Computed values

| crystal | space group | case | functional | remark | result |
|---|---|---|---|---|---|
| hexagonal cadmium selenide | - | (10-10) in-plane biaxial strain of +1%, no out-of-plane cell relaxation | DFT-PBEsol | - | energy relative to the unstrained cell 1.525 meV/atom; mean in-plane stress, positive in tension 1.110 GPa |
| Al2GeTe | I-42d | shear strain of +1.5% between the [100] and [001] directions | optPBE-vdW | - | energy relative to the unstrained cell 0.698 meV/atom; shear stress 0.543 GPa |
| In4As2NP | Cm | uniaxially strained by +1% along [001] | HISS+SOC | - | energy relative to the unstrained cell 0.794 meV/atom; uniaxial stress, positive in tension 0.994 GPa |
| LiH | R3m | -3% biaxial strain in the (0001) plane | DFT-PBEsol | - | energy relative to the unstrained cell 5.289 meV/atom; mean in-plane stress, positive in tension -3.742 GPa |
| Hf2GeN4 | I-42d | uniaxially strained by -2.4% along [001] | DFT-PBEsol | - | energy relative to the unstrained cell 6.030 meV/atom; uniaxial stress, positive in tension -6.525 GPa |
| moissanite-6H (silicon carbide) | - | (0001) in-plane biaxial strain of +2.4%, no out-of-plane cell relaxation | GFN1-xTB (tight binding) | - | energy relative to the unstrained cell 20.15 meV/atom; mean in-plane stress, positive in tension 11.32 GPa |
| wurtz-stannite copper zinc silicon sulfide | - | uniaxially strained by +0.75% along [001] | DFT-PBEsol | - | energy relative to the unstrained cell 0.462 meV/atom; uniaxial stress, positive in tension 1.115 GPa |
| MgRb2GeTe4 | I-42m | -1.6% (100) biaxial strain | MACE-MPA-0 (machine-learned potential) | - | energy relative to the unstrained cell 2.011 meV/atom; mean in-plane stress, positive in tension -0.544 GPa |
| γ-tellurium dioxide | - | shear strain of +1.5% between the [010] and [001] directions | DFT-r2SCAN | - | energy relative to the unstrained cell 0.518 meV/atom; shear stress 0.695 GPa |
| Ba2Lu2O5 | P4/mmm | -1.5% biaxial strain in the (001) plane | DFT-r2SCAN | - | energy relative to the unstrained cell 5.959 meV/atom; mean in-plane stress, positive in tension -3.728 GPa |
| GaAgSe2O8 | C2/m | (001) in-plane biaxial strain of -3%, no out-of-plane cell relaxation | r2SCAN+D3(BJ)-ATM | - | energy relative to the unstrained cell 15.07 meV/atom; mean in-plane stress, positive in tension -6.567 GPa |
| Zn3Cd2S2Se3 | Imm2 | uniaxially strained by -2.25% along [010] | MACE-MPA-0 (machine-learned potential) | - | energy relative to the unstrained cell 2.357 meV/atom; uniaxial stress, positive in tension -1.384 GPa |
| Sn2Ge2S3Se | Cm | -1% (001) biaxial strain | DFT-r2SCAN | doubtful: it relaxed to a cell whose proportions differ from the given one's by over 8% | energy relative to the unstrained cell 0.722 meV/atom; mean in-plane stress, positive in tension -0.487 GPa |
| ordered Sc0.5Al0.5N | R-3m | +3% (0001) biaxial strain | MACE-MPA-0 (machine-learned potential) | - | energy relative to the unstrained cell 28.50 meV/atom; mean in-plane stress, positive in tension 14.42 GPa |
| hexagonal gallium(III) sulfide | - | +1% (0001) biaxial strain | DFT-PBEsol | - | energy relative to the unstrained cell 0.872 meV/atom; mean in-plane stress, positive in tension 0.637 GPa |
| Na4H2O2BrCl | Pm | -1% uniaxial strain along [010] | PET-OMat-S (machine-learned potential) | - | energy relative to the unstrained cell 0.300 meV/atom; uniaxial stress, positive in tension -0.581 GPa |